ZnGaAlS2O2 in C2, +1% biaxial strain in the (001) plane; HSE06 hybrid DFT; computed E_gap: 2.50 eV
TiNbZn2 in P4/mmm, +1% uniaxial strain along [100]; HSE12; computed E_gap: 0.00 eV